First-principles data

With HSE06, we obtain for a substitutional W impurity at the Co site in L12 VCo3 (on 1 of 24 sublattice sites) a density of states within about 0.4 eV of the Fermi energy of 0.390 states/eV per atom. Calculations on Sr4Pt2Pd (R-3m) with PBEsol yield a density of states within about 0.4 eV of the Fermi energy of 0.315 states/eV per atom, an arithmetic mean of the Voigt and Reuss shear moduli of 20.62 GPa, a Young's modulus E in the Hill approximation of 53.89 GPa, an elastic modulus C11 of 72.95 GPa, an elastic modulus C12 of 33.49 GPa and an elastic modulus C13 of 34.49 GPa. Calculations on ordered Mn3Si0.5Ge0.5C (I-42m, #121) with r2SCAN (remark: doubtful) yield a formation energy from the elements of -0.14 eV atom⁻¹. With HSE12s, we obtain for the (100) surface plane of Ta5Co (C2/m, #12) (9.6 Å thick film) (remark: doubtful) an electron work function of 4.07 eV.